First-principles data

According to r²SCAN+U, thortveitite-type copper(II) pyroarsenate has a mean Bader atomic volume of copper of 9.6 Å3, a mean Bader atomic volume of arsenic of 7.0 Å3 and a mean Bader atomic volume of oxygen of 13.6 Å3.